{"compound": "SrCuAg", "space_group": "P-6m2", "method": "optB88-vdW", "formation energy [eV per atom]": -0.25}